First-principles data

crystal, case, method, remark, result
atomic Cl adsorbate/Mo(111) system, -, rev-vdW-DF2, this method missed its lab check, "surface binding energy of the adsorbate, E_b (negative if bound) -4.40 eV; E_form using HCl gas and H2 gas as references -2.13 eV"
"H2O2 adsorbed on Si(100)-(2×1), with one OH and one H on each dimer, and every OH on the same side of the row", "coverage 0.85 per nm², intact", ωB97M-V//r²SCAN+rVV10, "not checked against measurements; at best metastable, as a reacted form is lower in r2SCAN+rVV10", "adsorption energy, negative when adsorption is favourable -0.73 eV"
"SiH3(NEt2) adsorbed on Si0.5Ge0.5(100)-(2×1), with one H on each dimer atom", "coverage 0.82 × 10¹⁴ cm⁻², molecular state", ωB97M-V//r²SCAN+rVV10, not checked against measurements; one random arrangement of the alloy, "adsorption energy, negative when adsorption is favourable -0.60 eV"
SiH2(NEt2)2 adsorbed on bare bixbyite Y2O3(111), "coverage 0.52 per nm², intact", rev-vdW-DF2//r²SCAN+rVV10, not checked against measurements, "adsorption energy, negative when adsorption is favourable -1.96 eV"
AlMe2(OiPr) adsorbed on α-cristobalite SiO2(101) with 4.9 single silanols per nm², "coverage 0.61 × 10¹⁴ cm⁻², molecular state", RPBE-D3//r²SCAN+rVV10, "the same calculation in r2SCAN+rVV10 missed its lab check; counts from the monomer, though the vapour can be largely dimers", "adsorption energy, negative when adsorption is favourable -1.33 eV"
AlI3 adsorbed on Al-terminated theta-CuAl2(001), -, rev-vdW-DF2, "this method missed its lab check; some starts fell apart, so it may be short-lived", "surface binding energy of the adsorbate, E_b (negative if bound) -2.18 eV; E_form (ref. Al(s), HI(g), H2(g)) -4.89 eV"
SiMe3(OH) adsorbed on bare TiN(100), "coverage 0.86 × 10¹⁴ cm⁻², molecular state", vdW-DF2, the same calculation in r2SCAN+rVV10 missed its lab check, "adsorption energy, negative when adsorption is favourable -0.84 eV"
CH3CH(CH3)OH adsorbed on Rh(111), -, rev-vdW-DF2, this method missed its lab check, "surface binding energy of the adsorbate, E_b (negative if bound) -0.83 eV; energy of formation from CH4(g), H2O(g) and H2(g) 1.31 eV"